CuScHf (space group No. 129), at the lattice parameters of HfTiCu by GGA-PBEsol (remark: doubtful: two programs disagree under PBEsol) -> density of states within about 0.2 eV of the Fermi energy 0.919 states/eV per atom, maximum site-projected spin moment 0.346 Bohr magnetons, orientationally averaged unscreened plasma frequency 3.595 eV, Drude plasma frequency for light polarized in the basal plane 3.947 eV, c-axis Drude plasma frequency 2.761 eV, directionally averaged resistivity–mean free path product 13.24 10⁻¹⁶ Ω m²
IrGe2 (space group Fm-3m), on the lattice of IrSn2 by GGA-PBEsol -> density of states within about 0.2 eV of the Fermi energy 0.505 states/eV per atom, average Fermi velocity 6.282 10⁵ m/s, orientationally averaged unscreened plasma frequency 5.302 eV, directionally averaged resistivity–mean free path product 12.62 10⁻¹⁶ Ω m²
TiCoIrAl (space group Pmmm) by HLE17 -> density of states within about 0.2 eV of the Fermi energy 0.412 states/eV per atom, average Fermi velocity 3.706 10⁵ m/s, near-E<sub>F</sub> spin polarization 77.44 %, maximum site-projected spin moment 1.261 Bohr magnetons
ZnAuMg (space group No. 74) by HSE06 hybrid DFT -> density of states within about 0.2 eV of the Fermi energy 0.224 states/eV per atom